| formula | space group | method | result |
|---|---|---|---|
| LiThAsO | P4/nmm | DFT-r2SCAN | shortest Th–O bond length 2.40 Å; shortest Li–As bond length 2.59 Å |
| NbW₂Mo | Fm3̄m | DFT-r2SCAN | shortest Nb–W bond length 2.76 Å; shortest W–Mo bond length 2.76 Å |
| ThBr₃Cl | C2/m | r2SCAN+rVV10 | shortest Th–Cl bond length 2.55 Å; shortest Th–Br bond length 2.92 Å |
| caledonite Pb₅Cu₂(CO₃)(SO₄)₃(OH)₆ | - | r2SCAN+U+rVV10 | shortest H–O bond length 0.97 Å; shortest C–O bond length 1.28 Å; shortest S–O bond length 1.48 Å; shortest Cu–O bond length 1.96 Å; shortest Pb–O bond length 2.36 Å |
| La₂RuSi | Amm2 | DFT-r2SCAN | shortest Ru–Si bond length 2.46 Å; shortest La–Ru bond length 3.01 Å; shortest La–Si bond length 3.09 Å |
| Mn3Rh4Sb | I4/mmm | DFT-r2SCAN | shortest Mn–Rh bond length 2.65 Å; shortest Rh–Sb bond length 2.68 Å |
| CeWO₅ | C2/c | DFT-r2SCAN | shortest W–O bond length 1.88 Å; shortest Ce–O bond length 2.15 Å |
| (N2H5)(H2PO4) | P212121 | r2SCAN+rVV10 | shortest N–H bond length 1.02 Å; shortest O–H bond length 1.02 Å; shortest P–O bond length 1.52 Å |
| Ba2Mg16In | R3m | DFT-r2SCAN | shortest Mg–In bond length 2.99 Å; shortest Mg–Mg distance 3.04 Å; shortest Ba–In bond length 3.65 Å; shortest Ba–Mg bond length 3.76 Å |
| CaPdNpO6 | P-31c | DFT-r2SCAN | shortest Pd–O bond length 2.01 Å; shortest Np–O bond length 2.07 Å; shortest Ca–O bond length 2.37 Å |
| CaLa₈Co₄ | C2/m | DFT-r2SCAN | shortest La–Co bond length 2.65 Å; shortest Ca–Ca distance 4.05 Å |
| Ti₂AlSi₃ | Amm2 | DFT-r2SCAN | shortest Si–Si distance 2.44 Å; shortest Al–Si bond length 2.55 Å; shortest Ti–Si bond length 2.59 Å |